Calculated properties

With r2SCAN meta-GGA, we obtain for an O atom (bonded to 3 In and 1 Ga; 3.56 Å from the defect) at an O vacancy holding one H (charge +1; as H on metal; the missing O was bonded to 2 In and 1 Ga; nearest metals Ga at 1.9 Å, In at 2.3 Å, In at 2.6 Å, Zn at 2.8 Å and In at 3.1 Å) in non-crystalline InGaZnO4 formed by cooling at 270 kelvin per picosecond (remark: such values missed their lab check; a learned potential made the glass; the sign means little, as η is near 1) a quadrupole coupling C_Q of ¹⁷O of -1.29 MHz and a field-gradient asymmetry η of 0.95.